| formula | space group | system | functional | remark | result |
|---|---|---|---|---|---|
| ScIn2N3 | No. 36 | - | r2SCAN meta-GGA | - | computed smallest direct gap 2.089 eV |
| SnSiS4 | No. 5 | - | SCAN | - | electron effective mass 0.73 electron masses |
| MoZrN2 | P-6m2 | - | PET-OMAD-S (machine-learned potential) | without LO-TO splitting | highest zone-center phonon 594 cm⁻¹ |
| Ga2Cu3ScO6 | No. 12 | - | DFT (PBEsol) | - | shear modulus (Hill average) 53.77 GPa; Young's modulus (Hill average) 144.9 GPa |
| 1T-HfSe2 | No. 164 | +0.75% shear, axes [11-20] and [0001] | PET-MAD-S 1.6+D3(BJ) (machine-learned potential) | - | energy relative to the unstrained cell 0.045 meV/atom; shear stress 0.091 GPa |
| Ti3SrBa2O9 | No. 6 | +1.2% biaxial strain parallel to (001) | r²SCAN+rVV10 | - | electron effective mass 0.66 electron masses |
| CoIrMn2Ge2 | No. 187 | - | r2SCAN meta-GGA | doubtful | volume 14 Å³ per atom |
| Cd4PbSe5 | No. 44 | +1.5% biaxial strain parallel to (010) | DFT (PBE) | - | volume 32 Å³ per atom |
| SnSSe | No. 12 | - | SevenNet-l3i5+D3(BJ) (machine-learned potential) | - | volume 24 Å³ per atom |
| Ge3Sn | No. 164 | - | DFT (PBEsol) | - | density 5.437 g/cm³; mean distance to the nearest neighbour 2.503 Å; lattice constant a 4.166 Å; lattice constant c 13.68 Å; mean distance from the Sn site to its 4 nearest neighbours 2.646 Å |
| MgSnO2 | No. 11 | - | r²SCAN+D3(BJ) | - | hole mass (harmonic mean over directions) 1.151 m_e |
| NiMnK2F8 | No. 14 | - | r2SCAN meta-GGA | - | computed gap between filled and empty bands at the mesh's k-points, which can be wider than the band gap (0 if under 0.1 eV) 0.92 eV |